DFT results

r²SCAN+D4 predicts that monoclinic ordered Sr₂AsCl₀.₅Br₀.₅ [P2/m, no. 10] (+2% biaxial strain in the (100) plane, other dimensions held) has a mean electronic relative permittivity of 4.949 and a long-wavelength refractive index (mean over directions) of 2.225.
r²SCAN gives monoclinic ordered PbHf₀.₅Ti₀.₅O₃ [Cm, no. 8] a mean electronic relative permittivity of 5.983 and a long-wavelength refractive index (mean over directions) of 2.446.
GGA-PBEsol gives orthorhombic ordered CsPbCl₂.₅Br₀.₅ [Amm2, no. 38] a mean electronic relative permittivity of 4.024 and a long-wavelength refractive index (mean over directions) of 2.006.
AK13 gives KInCl3 [R3] a mean electronic relative permittivity of 2.728 and a long-wavelength refractive index (mean over directions) of 1.652.
GGA-PBEsol gives trigonal SnCa₂Se₃ [P3̄m1, no. 164] (remark: doubtful) a mean electronic relative permittivity of 8.414, a mean lattice thermal conductivity at 300 K of 2.641 W/(m K), a lattice thermal conductivity across the c axis at 300 K of 2.663 W/(m K), a lattice thermal conductivity along the c axis at 300 K of 2.598 W/(m K), a mean lattice thermal conductivity at 300 K with a single isotope of each element of 2.695 W/(m K) and a long-wavelength refractive index (mean over directions) of 2.901.
GGA-PBEsol predicts that monoclinic PbRbSbBr₄Cl₂ [C2, no. 5] has a mean electronic relative permittivity of 3.676 and a long-wavelength refractive index (mean over directions) of 1.917.
GGA-PBEsol gives Rh2Bi2SeS [P21] (remark: doubtful) a mean electronic relative permittivity of 31.42 and a long-wavelength refractive index (mean over directions) of 5.606.
GGA-PBEsol gives Mg2Zn2SeTe3 [Cm] (remark: doubtful) a mean electronic relative permittivity of 6.949 and a long-wavelength refractive index (mean over directions) of 2.636.
GGA-PBEsol gives triclinic ordered CaAs₀.₂₅P₂.₇₅ [P1, no. 1] (-1% biaxial strain in the (100) plane) (remark: doubtful) a mean electronic relative permittivity of 12.56 and a long-wavelength refractive index (mean over directions) of 3.544.
GGA-PBEsol predicts that tetragonal CdKP [P4/nmm, no. 129] (remark: doubtful) has a mean electronic relative permittivity of 9.350, a mean lattice thermal conductivity at 300 K of 2.704 W/(m K), a lattice thermal conductivity across the c axis at 300 K of 3.312 W/(m K), a lattice thermal conductivity along the c axis at 300 K of 1.490 W/(m K), a mean lattice thermal conductivity at 300 K with a single isotope of each element of 2.736 W/(m K) and a long-wavelength refractive index (mean over directions) of 3.058.
GGA-PBEsol gives rhombohedral Ra₄SbP₃H₄ [R3m, no. 160] (remark: doubtful) a mean electronic relative permittivity of 7.593 and a long-wavelength refractive index (mean over directions) of 2.756.
r²SCAN+D3(BJ) gives cubic IrNaAg₂H₆ [Fm3̄m, no. 225] a mean electronic relative permittivity of 5.218, a long-wavelength refractive index (mean over directions) of 2.284 and a birefringence (extraordinary less ordinary index) of 0.000.
AK13 gives orthorhombic Sn₂Ba₃O₇ [Cmmm, no. 65] a mean electronic relative permittivity of 3.883 and a long-wavelength refractive index (mean over directions) of 1.971.
r²SCAN+D4 predicts that tetragonal ordered Cs₀.₅Rb₀.₅GaO₂ [I4̄, no. 82] has a mean electronic relative permittivity of 3.189, a long-wavelength refractive index (mean over directions) of 1.786 and a birefringence (extraordinary less ordinary index) of -0.023.
r²SCAN predicts that orthorhombic GaMg₂PN₄ [Pmn2₁, no. 31] has a mean electronic relative permittivity of 4.359 and a long-wavelength refractive index (mean over directions) of 2.088.
LDA gives tetragonal V₂BiInO₈ [I4̄m2, no. 119] a mean electronic relative permittivity of 5.616, a long-wavelength refractive index (mean over directions) of 2.370 and a birefringence (extraordinary less ordinary index) of 0.248.
r²SCAN+D3(BJ)-ATM predicts that monoclinic TiMg₂GeO₆ [C2/m, no. 12] (on the lattice of Mg2SiGeO6) has a mean electronic relative permittivity of 4.357 and a long-wavelength refractive index (mean over directions) of 2.087.
AM05 gives trigonal ordered Sc₀.₅In₀.₂₅Al₀.₂₅N [P3m1, no. 156] a mean electronic relative permittivity of 6.390, a long-wavelength refractive index (mean over directions) of 2.528 and a birefringence (extraordinary less ordinary index) of 0.065.
r²SCAN predicts that SrAlInSnO6 [R3] has a mean electronic relative permittivity of 3.204, a long-wavelength refractive index (mean over directions) of 1.790 and a birefringence (extraordinary less ordinary index) of -0.162.
r²SCAN predicts that hexagonal tungsten dinitride [P6₄22, no. 181] has a mean electronic relative permittivity of 9.008 and a long-wavelength refractive index (mean over directions) of 3.001.
r²SCAN gives Sr3CaN2Br2 [R-3m] a mean electronic relative permittivity of 4.784 and a long-wavelength refractive index (mean over directions) of 2.187.
r²SCAN gives rhombohedral ordered Ga₀.₈Al₀.₂P₀.₆As₀.₄ [R3m, no. 160] (+3% biaxial strain in the (10-10) plane, other dimensions held) (remark: doubtful) a mean electronic relative permittivity of 10.13 and a long-wavelength refractive index (mean over directions) of 3.182.
GGA-PBEsol gives B2PAs [I-42d] (-4.5% uniaxial strain along [110]) (remark: doubtful) a mean electronic relative permittivity of 9.738 and a long-wavelength refractive index (mean over directions) of 3.120.
GAM predicts that LiSrP [P-6m2] (remark: doubtful) has a mean electronic relative permittivity of 9.406 and a long-wavelength refractive index (mean over directions) of 3.067.